Calculations on BaTiTeO6 in No. 163 with r2SCAN shifted to the HSE06 gap yield an energy at which direct absorption first reaches 1 per micrometre of 4.88 eV, a calculated offset of the absorption onset above the band gap of 0.61 eV, an energy at which direct absorption first reaches 10 per micrometre of 5.18 eV, a direct absorption coefficient at 589 nm of 0.00 per μm and a photovoltaic efficiency limit of a 0.5 μm film from direct optical transitions of 0.0 %. Calculations on CsSmO2 in P63/mmc with r2SCAN shifted to the HSE06 gap (remark: 4f levels left out) yield an energy at which direct absorption first reaches 1 per micrometre of 4.42 eV, a calculated offset of the absorption onset above the band gap of 0.19 eV, an energy at which direct absorption first reaches 10 per micrometre of 5.42 eV, a direct absorption coefficient at 589 nm of 0.00 per μm and a photovoltaic efficiency limit of a 0.5 μm film from direct optical transitions of 0.0 %.